Calculated properties

Sm4Fe3B6 (space group R-3m, rhombohedral)
functional: DFT (PBE)
ΔE_f: -0.34 eV per atom

SnCSi2O8 (space group Imm2, orthorhombic)
functional: MACE-MPA-0 (machine-learned potential)
ΔE_f: -1.84 eV per atom

NbReS4, ultrathin sheet
functional: SevenNet-0 (machine-learned potential)
ΔE_f: -0.68 eV per atom

CsKSn2Cl6 (space group P4/mmm, tetragonal)
functional: DFT (PBEsol)
ΔE_f: -1.43 eV per atom

CsNi2F5 (space group Imma, orthorhombic)
functional: PBE+U
ΔE_f: -2.41 eV per atom

Mo3Ni3Ge2Si (space group P-6)
functional: DFT (PBEsol)
ΔE_f: -0.34 eV per atom

ordered Cd0.5Zn0.5F2 (space group I41/a, tetragonal)
functional: DFT (PBE)
ΔE_f: -2.22 eV per atom

TaMn4Al8 (space group I4/mmm, tetragonal)
functional: DFT-LDA
remark: doubtful: it includes the strain energy of another functional's geometry
ΔE_f: -0.24 eV per atom

Ga2TeSe (space group R3m)
functional: PET-OMAD-S+D3(BJ) (machine-learned potential)
ΔE_f: -0.36 eV per atom

Ba2NbTiO6 (space group P4/mmm)
functional: DFT (PBEsol)
ΔE_f: -3.11 eV per atom

Pt4B3 (space group C2/c, monoclinic)
functional: revTPSS
remark: doubtful: it includes the strain energy of another functional's geometry
ΔE_f: -0.06 eV per atom

InN (space group P63/mmc)
functional: DFT (PBEsol)
ΔE_f: 0.33 eV per atom
measured: InN (P63mc): formation enthalpy = -4.8 kcal/mol (298 K)